## SnPtTe$_4$ in P2/m, neutral antisite Te on the Pt sublattice, supercell size: 24 atoms
SCAN results
density of states within about 0.4 eV of the Fermi level: 0.417 states/eV per atom

## Al$_2$PBi in R-3m, Hf dopant on an Al site, -1.2% equibiaxial strain parallel to (0001), Hf doping level 3.12%
PBE results
density of states within about 0.4 eV of the Fermi level: 0.380 states/eV per atom